Simulation summary

Q: What does r2SCAN+rVV10 give for C22H20N2O3 (P1, triclinic)?
A: The elastic tensor component C45 is 0.4 GPa, the elastic tensor component C46 is -1.4 GPa and the elastic tensor component C56 is -0.7 GPa.

Q: What does r²SCAN give for Fe7Co (Immm, orthorhombic)?
A: The elastic tensor component C44 is 41.8 GPa, the elastic tensor component C55 is 112 GPa and the elastic tensor component C66 is 107 GPa.

Task: estimate the r²SCAN result for Ti2PtAl (P4/mmm, tetragonal).
Answer: elastic tensor component C11 189 GPa, elastic tensor component C12 160 GPa, elastic tensor component C13 121 GPa, elastic tensor component C33 256 GPa, elastic tensor component C44 101 GPa and elastic tensor component C66 90.2 GPa

Q: What does r²SCAN give for UCo2Ge2 (C2/m, monoclinic)?
A: The elastic tensor component C44 is 63.3 GPa, the elastic tensor component C55 is 66.7 GPa, the elastic tensor component C66 is 72.0 GPa, the elastic tensor component C15 is 3.9 GPa, the elastic tensor component C25 is -5.6 GPa and the elastic tensor component C35 is -1.3 GPa.

Q: What does r²SCAN give for Ti3Pt5 (Ibam)?
A: The elastic tensor component C11 is 370 GPa, the elastic tensor component C12 is 137 GPa, the elastic tensor component C13 is 183 GPa, the elastic tensor component C22 is 356 GPa, the elastic tensor component C23 is 174 GPa and the elastic tensor component C33 is 278 GPa.

Task: estimate the r²SCAN result for praseodymium orthotantalate (PrTaO4) (P2_1/c, monoclinic).
Answer: elastic tensor component C11 197 GPa, elastic tensor component C12 90.7 GPa, elastic tensor component C13 84.1 GPa, elastic tensor component C22 295 GPa, elastic tensor component C23 133 GPa and elastic tensor component C33 280 GPa

Q: What does r²SCAN give for V5Te4 (C2/m)?
A: The elastic tensor component C11 is 100 GPa, the elastic tensor component C12 is 31.3 GPa, the elastic tensor component C13 is 10.9 GPa, the elastic tensor component C22 is 134 GPa, the elastic tensor component C23 is 22.2 GPa and the elastic tensor component C33 is 116 GPa.

Q: What does r²SCAN give for Sc2ZnSe (Cmcm, orthorhombic)?
A: The elastic tensor component C11 is 119 GPa, the elastic tensor component C12 is 40.0 GPa, the elastic tensor component C13 is 80.8 GPa, the elastic tensor component C22 is 178 GPa, the elastic tensor component C23 is 44.5 GPa and the elastic tensor component C33 is 128 GPa.